{"compound": "B-doped InP (F-43m, 6.25% of In sites substituted, 1.2×10²¹ cm⁻³)", "system": "neutral dopant in a periodic supercell, lattice parameters fixed at undoped r2SCAN+rVV10 values, -43m site symmetry", "method": "r2SCAN", "remark": "not checked against measurements", "mean nearest-neighbor distance of B [Å]": 2.098, "displacement of B from the lattice site [Å]": 0.00, "mean nearest-neighbor distance of the replaced atom in the undoped host [Å]": 2.549}